NiIr3Co4 (C222) was studied in r²SCAN, where its mean density of states in a window of roughly ±0.2 eV centred on EF equals 0.922 states/eV per atom, its spin polarization near EF equals -29.53 % and its largest on-site spin moment equals 2.069 μB. Within optPBE-vdW, TaNb3AsBi3 (Pmm2) (uniaxial strain ∥ [010]: -2.4%) is found to have a mean density of states in a window of roughly ±0.2 eV centred on EF of 0.325 states/eV per atom, a strain energy per atom of 3.801 meV atom⁻¹ and a longitudinal stress in uniaxial tension (+) or compression (−) of -2.139 GPa. Within r²SCAN, WP (P63/mmc) (started as wurtzite) is found to have a mean density of states in a window of roughly ±0.2 eV centred on EF of 0.894 states/eV per atom, an average electron speed at the Fermi level of 4.383 10⁵ m/s, an intraband plasma frequency ωp (isotropic average) of 5.994 eV, an intraband plasma energy for polarisation parallel to the basal plane of 5.726 eV, a free-carrier plasma energy in the c direction of 6.497 eV and a mean ρ0 × λ over crystal directions of 7.692 10⁻¹⁶ Ω m². ZnAgMg (I4mm) was studied in SCAN+rVV10, where its mean density of states in a window of roughly ±0.2 eV centred on EF equals 0.236 states/eV per atom and its average electron speed at the Fermi level equals 12.00 10⁵ m/s.